Computed values

At the HSE06 ΔSCF on r2SCAN+rVV10 geometries level, a surface O atom (bonded to H and Si, and to Hf of the adsorbate; donating an H bond to O; level with the adsorbate-free surface's top heavy atom) beside the adsorbed product of the step O-H* + HfCl4 → O-HfCl3* + HCl on α-cristobalite SiO2(101) surface with 4.9 single silanol groups per nm² (adsorption density 0.61 nm⁻²) (remark: its lab check passed, but had no case like this; the product may have lower forms) shows a core-level O 1s binding energy (from the vacuum level of the adsorbate-free surface, calibrated to one measured line) of 539.34 eV and a core-level O 1s binding-energy shift (relative to the substrate's own line) of 1.38 eV.